According to B1WC, triclinic Bi3SbS4Br4 (space group P1) has a calculated Eg^dir of 2.477 eV.
According to MACE-MPA-0 (machine-learned potential), monoclinic Ti8LiPtCu2 (space group C2/m) has a V/N of 15.5 Å³/atom.
At the r2SCAN meta-GGA level, rhombohedral SrAg2Zn (space group R3m) shows a V/N of 24.4 Å³/atom.
At the DFT (PBEsol) level, triclinic bismuth antimonate (BiSbO4) (space group P1) shows a polycrystalline shear modulus in the Voigt-Reuss-Hill approximation of 51.27 GPa, a Young's modulus (Voigt–Reuss–Hill average) of 127.4 GPa, a maximum phonon frequency at Γ (simulation cell) of 699.2 1/cm, an alloy formation enthalpy from the C2/c parent compounds BiO2 and SbO2 of -2.809 meV/atom, a Poisson's ratio from the Hill-averaged bulk and shear moduli of 0.242 and a longitudinal sound velocity vl (polycrystalline) of 4.309 km s⁻¹.